Calculated properties

compound; space group; system; method; remark; V/N [Å^3/atom]
SrMgAl4; P6/mmm; -1% uniaxial strain along [11-20]; vdW-DF-cx; doubtful: the k-mesh, or the interpolation on it, may be too coarse; 22.3